DFT results

According to DFT-r2SCAN, N2O3Ti3 (Cm, No. 8) has a conduction-band effective mass of 1.00 mₑ.
According to r2SCAN+U, AmCaCrO4 (P-1, No. 2) has a conduction-band effective mass of 24.00 mₑ.
At the DFT-r2SCAN level, CaPbSiO5 (C2/c) shows a conduction-band effective mass of 0.56 mₑ.
According to DFT-r2SCAN, Ag3PS3 (C2/c, No. 15) has a conduction-band effective mass of 0.83 mₑ.